DFT results

Formula & Space group & Case & Method & Remark & Result \\
\hline
PdAl2 & Fm-3m & - & r2SCAN+SOC & not checked against measurements & electron-phonon coupling constant λ 0.416; transport electron-phonon coupling constant λ_tr 0.415; logarithmic average phonon energy ω_log 17.9 meV \\
*TiBr4 + *AlH3 → *AlH3Br + *TiBr3 on Al-terminated Al3Ti(110) & - & - & r2SCAN+rVV10//rev-vdW-DF2 & the same calculation in rev-vdW-DF2 missed its lab check; may include the slab's own magnetism; the program warned about an electronic state & activation barrier from the separately adsorbed reactants 0.50 eV \\
SiCl4 adsorbed on Si-terminated CoSi2(111) & - & - & rev-vdW-DF2 & this method missed its lab check on binding energies & harmonic free energy of adsorption at 10 Pa (200 °C) 0.77 eV; harmonic free energy of adsorption at 10 Pa (300 °C) 1.00 eV; harmonic free energy of adsorption at 10 Pa (400 °C) 1.23 eV \\
extra La atom in organosilicate glass (SiCOH) with one methyl group to each Si & - & +1 charge state, Fermi level at the middle of the gap, averaged over supercells using the most stable site in each & r2SCAN & not checked against measurements; the glass is a bond-switching model & solution energy (against bulk La) -0.39 eV; solution energy (against a free La atom) -4.32 eV \\